Simulation summary

When electrons in cubic CsPbF3 (Pm-3m) is calculated with r2SCAN with spin–orbit coupling, the Seebeck coefficient at 900 K (doping 1e+18 per cm³) is -522 μV/K, the Seebeck coefficient at 900 K (doping 1e+19 per cm³) is -326 μV/K and the Seebeck coefficient at 900 K (doping 1e+20 per cm³) is -149 μV/K.

When electrons in Y4N2Se2S (C2/m) is calculated with r2SCAN with spin–orbit coupling, the Seebeck coefficient at 900 K (doping 1e+18 per cm³) is -680 μV/K, the Seebeck coefficient at 900 K (doping 1e+19 per cm³) is -482 μV/K, the Seebeck coefficient at 900 K (doping 1e+20 per cm³) is -283 μV/K and the Seebeck coefficient at 900 K (doping 1e+21 per cm³) is -87 μV/K.

We ran r2SCAN+rVV10 on diindium pentatelluride(I) (T = 600 K) and found that its lattice thermal conductivity (a) is 1.4 W/(m K).

We ran r2SCAN with spin–orbit coupling on hole transport in orthorhombic SrAg2GeSe4 (I222) (remark: The undoped crystal's own electrons and holes change the coefficient by 10 μV/K or more up to 10¹⁹ per cm³ at 600 K and up to 10¹⁹ at 900 K, and the second set's often at heavier doping and lower temperature too. Those values hang on the gap, and on giving electrons and holes the same relaxation time. r2SCAN usually makes a gap too narrow. HSE06 gives these bands a gap of 0.73 eV) and found that its Seebeck coefficient at 900 K (doping 1e+18 per cm³) is 13 μV/K, its Seebeck coefficient at 900 K (doping 1e+19 per cm³) is 144 μV/K and its Seebeck coefficient at 900 K (doping 1e+20 per cm³) is 143 μV/K.

We ran r²SCAN on trigonal ZnGeF6 (zinc fluorogermanate) (P-31c) (T = 600 K) and found that its lattice thermal conductivity within one 100 nm grain (a) is 2.0 W/(m K), its lattice thermal conductivity within one 100 nm grain (b) is 2.0 W/(m K) and its lattice thermal conductivity within one 100 nm grain (c) is 2.8 W/(m K).

When CuAu-I-type platinum manganese is calculated with r²SCAN, the thermal expansion at 300 K (a) is 12.9 ppm/K, the thermal expansion at 300 K (b) is 12.9 ppm/K and the thermal expansion at 300 K (c) is 5.6 ppm/K.

When hexagonal BaSr2Y6O12 (P-6) (T = 600 K) is calculated with r²SCAN, the cubic forces at classical thermal displacements percent of harmonic is 22, the four phonon percent of heat carrying phonons scattering is 16 and the tunnelling percent of conductivity is 40.

When hole transport in monoclinic ordered Mg0.25Zn0.75O (Cm) is calculated with HSE06 with spin–orbit coupling, the highest power factor over relaxation time (300 K) is 16 ×10¹⁰ W/(m K² s), the highest power factor over relaxation time (600 K) is 41 ×10¹⁰ W/(m K² s) and the highest power factor over relaxation time (900 K) is 60 ×10¹⁰ W/(m K² s).